Calculated properties

Q: What does PBEsol give for KCsI2O6 (Pm)?
A: The median of the energy distribution of optical transitions is 6.800 eV.

Q: What does r2SCAN give for TiBeCdSe4 (I-4)?
A: The median of the energy distribution of optical transitions is 4.018 eV.